Ca2NBr (space group R-3m, rhombohedral), partner: Mg(0001); DFT (PBEsol); PBEsol work of adhesion Wad of the interface with Mg(0001) 0.08 J m-2; PBEsol wetting ratio with Mg(0001) 0.060; PBEsol-calculated excess energy per unit area of the interface with Mg(0001) 1.05 J m-2